| Formula | Case | Method | Remark | I_IR per cell (in-plane, x + y) [km/mol] |
|---|---|---|---|---|
| (101)-oriented alpha-cristobalite SiO2 with 4.9 Q3 Si-OH surface sites per nm² | band of the bend of OH bonded to Si (mixed with the Si-O stretch of OH bonded to Si; motion of the slab's own bonds; the higher in wavenumber of 2 such; one mode per cell) at the reacting site before the step O-SiMe3* + [AlMe2(OiPr)]2 → O-Al2Me3(OiPr)2* + SiMe4 (earlier: SiMe3(NMe2) binds at O-H and loses NMe2 as HNMe2), lateral cell size 1.6 nm² | DFT-PBEsol | not checked against measurements; rough, from few k-points | 15 |
| Si(110) surface with all other sites capped by H | band of the Ge-Si stretch of SiH2 bonded to Cl and Ge (one mode per cell) at the reacting site after the step SiH2Cl2(g) → SiH2Cl* + Cl* (at two bonded surface atoms (bare Si and bare Ge)), lateral cell size 1.3 nm² | DFT-PBEsol | not checked against measurements; the product may have lower forms; less sure, as it couples to atoms that were held; rough, from few k-points | 0.9 |